DFT results

[r²SCAN] ZnZrNb2O8 (space group P2): calculated band gap = 3.77 eV
[HSE06] Ag3BiSe4 (space group I-42m): calculated band gap = 0.00 eV